First-principles data

[r2SCAN+U] monoclinic copper tantalum oxide Cu2Ta4O11(111) surface [C2/c]: specific surface energy = 1.19 J m-2
[r²SCAN] orthorhombic N1 O1 P1(100) surface [Ima2]: specific surface energy = 1.18 J m-2
[r²SCAN] orthorhombic Na-Mg-Bi compound NaMgBi(100) surface [Pbca]: specific surface energy = 0.49 J m-2
[r²SCAN] rhombohedral molybdenum oxide Mo2O3(01-12) surface [R-3c]: specific surface energy = 1.86 J m-2
[PBEsol] cubic Mg-Ir-Al compound Mg3Ir4Al(310) surface [Im-3m]: specific surface energy = 2.21 J m-2
[r²SCAN] cubic Cu-In compound Cu3In7(332) surface [Im-3m]: specific surface energy = 0.59 J m-2
[r²SCAN] triclinic magnesium zirconium oxide Mg4Zr13O30(113) surface [P-1]: specific surface energy = 1.09 J m-2
[r2SCAN+rVV10] tetragonal mercury zinc oxide HgZnO2(211) surface [I-4m2] (remark: may be polar): specific surface energy = 0.63 J m-2